{"formula": "Rb2Cu2STe", "sg": "Amm2", "case": "Sb substituting for S, 1 in 6", "xc": "DD-r²SCANH", "remark": "doubtful", "computed widest gap near the Fermi level [eV]": 2.027}
{"formula": "CaLaPt4", "sg": "F-43m", "case": "neutral Ca-on-La antisite, 24-atom cell", "xc": "MS1", "density of states within about 0.4 eV of the Fermi level [states/eV per atom]": 0.595}
{"formula": "D022 vanadium trialuminide", "case": "Sc_Al (site 1 of 2), on 1 of 27 sublattice sites", "xc": "DFT (PBEsol)", "remark": "doubtful: the average over energy may be far from the value at the Fermi level itself, and can even change the other way", "density of states within about 0.4 eV of the Fermi level [states/eV per atom]": 0.366}
{"formula": "MgYNiCu", "sg": "F-43m", "case": "(110) surface, 6.9 Å film", "xc": "r²SCAN+rVV10", "surface energy [J/m²]": 1.32}